When the surface reaction in which Ir(chd)* and O* give Ir* and cyclo[CH(O)CHCH₂CH₂CHCH]* on an Ir(100) slab (chd: 1,3-cyclohexadiene) is calculated with harmonic transition-state theory on rev-vdW-DF2 (remark: this method missed its lab check on barriers; the saddle is only one stage's, and another may be higher; DFT didn't follow the whole path), the log10 of the forward rate constant in s⁻¹ (200 °C, per site at unit coverages) is -11.2, the log10 of the forward rate constant in s⁻¹ (300 °C, per site at unit coverages) is -7.2, the log10 of the forward rate constant in s⁻¹ (400 °C, per site at unit coverages) is -4.4 and the log10 of the backward rate constant in s⁻¹ (300 °C, per site at unit coverages) is -2.3.

When HCHO(ads) → CH₂(ads) + O(ads) on Ru(0001) with 1.3 nm⁻² of preadsorbed 1,5-cyclooctadiene (1.59 nm² cell, cod: 1,5-cyclooctadiene) is calculated with harmonic transition-state theory on RPBE//rev-vdW-DF2, the log10 of the forward rate constant in s⁻¹ (200 °C) is 4.7, the log10 of the forward rate constant in s⁻¹ (300 °C) is 6.2, the log10 of the forward rate constant in s⁻¹ (400 °C) is 7.3 and the log10 of the backward rate constant in s⁻¹ (300 °C, per site at unit coverages) is -2.4.

When the reaction NH2N* → NH2* + N* on Rh(100) is calculated with harmonic transition-state theory on r²SCAN+rVV10//rev-vdW-DF2 (remark: the same calculation in rev-vdW-DF2 missed its lab check on barriers), the log10 of the forward rate constant in s⁻¹ (200 °C) is 5.1, the log10 of the forward rate constant in s⁻¹ (300 °C) is 6.3, the log10 of the forward rate constant in s⁻¹ (400 °C) is 7.1 and the log10 of the backward rate constant in s⁻¹ (300 °C, per site at unit coverages) is -6.7.